First-principles data

Within PBE, Pt3PdSi4 (Pm) (-2.4% biaxial strain in the (001) plane, other dimensions held) is found to have a density of states within about 0.2 eV of the Fermi energy of 0.238 states/eV per atom and a ⟨σ∥⟩ (tension positive) of -10.15 GPa.

GaP (+2% uniaxial strain along [110]) was studied in PBEsol, where its D_calc equals 4.104 g/cm3, its avg. NN distance rNN equals 2.358 angstrom, its d_min(Ga–first shell) equals 2.358 angstrom, its maximum first-shell Ga–neighbour separation r_max equals 2.373 angstrom and its mean transverse strain ε_trans equals -0.460 %. As measured, unstrained GaP (cubic -43m, F-43m) has a density of 4130 kg/m³.

Within PBE, perovskite-type Mn4C (-1% biaxial strain in the (111) plane) (remark: doubtful) is found to have a density of states within about 0.2 eV of the Fermi energy of 0.775 states/eV per atom, a largest local spin magnetic moment μ_spin of 3.259 μB, an E(ε) − E(0) of 2.684 meV/atom and a ⟨σ∥⟩ (tension positive) of -4.149 GPa.

Pd6AlBBi (P-6) (-3.6% uniaxial strain along [0001], other dimensions held) was studied in PBEsol, where its density of states within about 0.2 eV of the Fermi energy equals 0.315 states/eV per atom, its E(ε) − E(0) equals 15.34 meV/atom and its σ (uniaxial, tension positive) equals -9.582 GPa.